First-principles data

Formula  Space group  System  Theory  Remark  Result  experiment
C3Hf3N4Ti4  I4mm, No. 107  oxygen incorporated on the nitrogen sublattice (site 2 of 4), 25% O-doped  DFT-PBEsol  -  DOS near EF (about ±0.4 eV) 0.334 states/eV per atom  -
Al3Cu2Y  P6/mmm, No. 191  zinc incorporated on the aluminum sublattice, site fraction 1/18  GAM  -  DOS near EF (about ±0.4 eV) 0.258 states/eV per atom  -
CsHSe (11-20) surface  R3m, No. 160  slab thickness = 16.8 Å  DFT-PBEsol  -  E_vac − E_CBM 1.72 eV  -
BrClSn  Pnma, No. 62  neutral tin vacancy, supercell size: 24 atoms  r²SCAN+rVV10  -  average outward movement of the atoms coordinating the defect site 0.004 Å; largest displacement of a host atom 0.873 Å  -
La2Zn7Ag  Amm2  -  SOGGA  -  mean atomic volume 19.0 Å3/atom  -
α-quartz GeO2  P3121  W substituting for Ge, 1 in 9  HISS  -  calculated maximum bandgap in the neighbourhood of the Fermi energy 3.884 eV; calculated ε(lowest unoccupied) − ε(highest occupied) 2.263 eV; net spin magnetization integrated over the cell 2 μ_B; highest spin moment of any atom 0.967 μ_B  undoped GeO2 (hexagonal, quartz type, P3121): band gap = 6.6 eV
Al9Pd13  P-3m1, No. 164  cobalt incorporated on the palladium sublattice (site 1 of 4), site fraction 1/26  DFT-PBEsol  -  DOS near EF (about ±0.4 eV) 0.382 states/eV per atom; degree of spin polarisation around EF -18.53 %; net spin magnetization integrated over the cell 1.472 μ_B; highest spin moment of any atom 1.470 μ_B  -
AgIn (10-10) surface  P6/mmm, No. 191  slab thickness = 13.1 Å  DFT-HSE06  doubtful: it includes the strain energy of another functional's geometry  surface energy σ 0.49 J m⁻²  -
Ir2Ni5Pt7Ag2  I-42m  -  PBEsol+DMFT  -  largest long-lived d-shell local moment in the paramagnetic state 0.270 μ_B; largest instantaneous d-electron local moment 1.055 μ_B; quasiparticle mass enhancement 1/Z 1.367  -
Al6Ba2CuPd  R-3m, No. 166  neutral aluminum on the copper site, 40-atom supercell, referenced to the pure elements  MACE-MPA-0 (machine-learned potential)  -  defect formation enthalpy ΔHf 0.02 eV  -
ordered Hf0.5Zr1.5C  P-3m1, No. 164  -  DFT-PBEsol  doubtful: the average over energy may be far from the value at the Fermi level itself, and can even change the other way  DOS near EF (about ±0.4 eV) 0.795 states/eV per atom  -
TaSnSe2  P-6m2  (11-20) surface, 5.1 Å film  DFT-PBEsol  -  surface energy σ 0.98 J m⁻²  -
Al4La2Pt3Sn  P-4m2, No. 115  neutral aluminum vacancy (site 3 of 3), supercell size: 30 atoms  DFT-r2SCAN  -  average outward movement of the atoms coordinating the defect site -0.103 Å; largest displacement of a host atom 0.579 Å  -
ordered CdS0.5Se0.5  I41/amd, No. 141  neutral interstitial cadmium, 32-atom supercell, referenced to the pure elements  MS0  doubtful: it includes the strain energy of another functional's geometry  defect formation enthalpy ΔHf 1.93 eV  -
InMn4Nb  F-43m, No. 216  germanium incorporated on the indium sublattice, site fraction 1/4  DFT-r2SCAN  doubtful  substitutional energy 1.65 eV  -
Bi2S3Sb2Se3  -  phosphorus incorporated on the antimony sublattice (6-fold site) in a sheet, site fraction 1/12  MACE-MPA-0 (machine-learned potential)  -  substitutional energy 0.65 eV  -
GeSc2  P4/nmm, No. 129  tin incorporated on the germanium sublattice, site fraction 1/8  r²SCAN+SOC  -  substitutional energy 0.50 eV  -
Be3CdS7Zn3  R3m, No. 160  neutral beryllium vacancy (site 1 of 3), supercell size: 42 atoms  DFT-HSE06  -  calculated maximum bandgap in the neighbourhood of the Fermi energy 2.719 eV; calculated ε(lowest unoccupied) − ε(highest occupied) 0.000 eV; net spin magnetization integrated over the cell 2 μ_B; highest spin moment of any atom 0.315 μ_B  -
As2BaIr (001) surface  Cmcm, No. 63  slab thickness = 6.8 Å  SOGGA  -  work function φ 3.31 eV  -
As6Ca3HfSc2 (010) surface  C2/m, No. 12  slab thickness = 11.8 Å  HISS  -  calculated min. direct gap 1.237 eV  -
LiGeBiTe3  P3m1  (11-20) surface, 6.4 Å film  DFT-r2SCAN  -  surface energy σ 0.39 J m⁻²  -
Ag3Br5  C2/m, No. 12  -  DFT-r2SCAN  -  ρ_calc 5.351 g/cm^3; average nearest-neighbor distance ⟨dNN⟩ 2.606 Å; a 11.82 Å; length of lattice vector b 6.383 Å; lattice parameter c 8.334 Å; lattice parameter β (conventional cell) 134.5 degrees  -
Cu3NiTe4  P-43m, No. 215  selenium incorporated on the tellurium sublattice, site fraction 1/16  DFT-PBEsol  -  substitutional energy -0.26 eV  -
AlPd7  Fm-3m, No. 225  -  BLYP  -  DOS near EF (about ±0.4 eV) 1.145 states/eV per atom  -
CCrNTi  P-1, No. 2  neutral chromium vacancy (next to 4 C and 2 N), supercell size: 32 atoms  BLYP  -  DOS near EF (about ±0.4 eV) 0.380 states/eV per atom; degree of spin polarisation around EF 4.19 %; net spin magnetization integrated over the cell 1.52 μ_B; highest spin moment of any atom 2.093 μ_B  -
Cu2Se4Si  I-42m, No. 121  neutral copper on the silicon site, 35-atom supercell, referenced to the pure elements  SevenNet-0 (machine-learned potential)  -  defect formation enthalpy ΔHf 2.00 eV  -
SrO  P42/mnm  -  DFT-HSE06  -  ρ_calc 3.788 g/cm^3; average nearest-neighbor distance ⟨dNN⟩ 2.408 Å; lattice parameter c 4.068 Å; mean nearest-neighbour (NN) distance of strontium for a coordination number of 4 2.419 Å  SrO (rock salt, Fm-3m): density = 5.009 g/cm³ (298 K, X-ray density)
Al8CuPt2Ru  P422, No. 89  gallium incorporated on the platinum sublattice (next to 8 Al and 2 Cu), site fraction 1/8  DFT-r2SCAN  doubtful: the cells may differ in a second way, such as a distortion that only some of them made, so their differences needn't come from the stated change  DOS near EF (about ±0.4 eV) 0.400 states/eV per atom  -
Nb3Rh  Fm-3m  (110) surface, 9.0 Å film  optB88-vdW  -  work function φ 4.22 eV  -
ordered Ta0.5Nb2.5Ir  P-4m2, No. 115  -  DFT-HSE06  -  DOS near EF (about ±0.4 eV) 0.479 states/eV per atom  -
Rb2LiCrBr6  P-3m1  (10-10) surface, 18.9 Å film  r²SCAN+rVV10  -  surface energy σ 0.19 J m⁻²  -
Ni10Al2SeS3  Amm2  -  DFT (LDA)  doubtful: it includes the strain energy of another functional's geometry  alloy formation enthalpy from the I4/mmm parent compounds Ni5AlSe2 and Ni5AlS2 -1.412 meV/atom  -